Simulation summary

Q: What does r2SCAN+rVV10 with HSE06 band edges give for rhombohedral Al2O3(0001) covered by AgI(111)B?
A: The valence offset (film less substrate) is 0.844 eV and the conduction offset (film less substrate) is -5.08 eV.